DFT results

ZrSi2 (Cmcm), Ga_Si, lowest-energy inequivalent site / optB86b-vdW on r2SCAN geometries (remark: not checked against measurements) / defect formation energy of dissolved Ga, chemical potentials fixed by bulk Ga and bulk Si: -0.08 eV
an extra Ni atom in amorphous Ga2O3, charge +3, Fermi level at mid-gap, mean over cells' lowest sites / r2SCAN meta-GGA (remark: not checked against measurements; a learned potential made the glass) / solution energy relative to bulk Ni: 0.10 eV / solution energy referenced to the isolated Ni atom: -4.49 eV
ZrN (Fm-3m), Bi on Zr's site / optB86b-vdW on r2SCAN geometries (remark: not checked against measurements) / defect formation energy of dissolved Bi, chemical potentials fixed by bulk Bi and bulk Zr: 7.35 eV
PtAl2 (Fm-3m), Ge on Al's site / optB86b-vdW on r2SCAN geometries (remark: not checked against measurements) / defect formation energy of dissolved Ge, chemical potentials fixed by bulk Ge and bulk Al: 0.73 eV
additional titanium atom in the amorphous HfAl2O5 matrix, defect charge +4, EF at mid-gap, mean over cells (lowest-energy site in each) / PBEsol on r2SCAN geometries (remark: not checked against measurements; a learned potential made the glass; the glass settled further in some cells) / solution energy relative to bulk Ti: -2.82 eV / solution energy referenced to the isolated Ti atom: -8.65 eV
V (Im-3m), interstitial Cl, most stable site, Cl next to 6 V, Cl taken from Cl2 gas / r2SCAN meta-GGA (remark: not checked against measurements; run without spin, though r2SCAN would give the crystal moments) / solution energy without ZPE correction: 0.73 eV / dissolution energy including zero-point vibrational energy: 0.79 eV
NbSi2 (P6222), Bi_Si, rich limits from the elemental reference phases or the onset of spontaneous vacancy formation, neglecting secondary compound phases / r2SCAN meta-GGA (remark: not checked against measurements) / solution energy of Bi under Nb-rich conditions, relative to bulk Bi: 2.18 eV / solution energy of Bi under Si-rich conditions, relative to bulk Bi: 2.98 eV
additional tungsten atom in the amorphous HfO2 matrix, defect charge +4, EF at mid-gap, mean over cells (lowest-energy site in each) / DD-PBE0 on r2SCAN geometries (remark: not checked against measurements; a learned potential made the glass; an electronic state is unsure) / solution energy referenced to the isolated W atom: -6.85 eV
WC (P-6m2), Sn_C, rich limits from the elemental reference phases or the onset of spontaneous vacancy formation, neglecting secondary compound phases / optB86b-vdW on r2SCAN geometries (remark: not checked against measurements) / solution energy of Sn under W-rich conditions, relative to bulk Sn: 9.14 eV / solution energy of Sn under C-rich conditions, relative to bulk Sn: 9.63 eV
Ti2N (P42/mnm), Cl_i, lowest-energy site, Cl referenced to HCl with H2 as by-product / RPBE on rescaled r2SCAN geometries (remark: not checked against measurements; the lowest interstitial has a host atom off its site, which may take a high barrier to reach; in the undisturbed crystal it would dissolve less, bind to vacancies more strongly and perhaps move faster) / solution energy without ZPE correction: 3.03 eV / heat of solution with the ZPE correction calculated in r2SCAN: 3.06 eV
additional indium atom in the amorphous CaMgSi2O6 matrix, defect charge +2, EF at mid-gap, mean over cells (lowest-energy site in each) / HSE06 on r2SCAN geometries (remark: not checked against measurements; a learned potential made the glass) / solution energy referenced to the isolated In atom: -1.02 eV
ZrC (Fm-3m), Cr_Zr / optB86b-vdW on r2SCAN geometries (remark: not checked against measurements) / defect formation energy of dissolved Cr, chemical potentials fixed by bulk Cr and bulk Zr: 3.57 eV